Simulation summary

Crystal; Method; Remark; Reaction enthalpy at 298 K [eV]
the reaction MoOF4(g) + 2/9 (CH3)3CNH2(g) → Mo(s) + 7/9 CF2O(g) + 1/9 CO2(g) + 1/9 N2(g) + 22/9 HF(g); ωB97M-V with measured sublimation enthalpies; this method missed its lab check; 1.36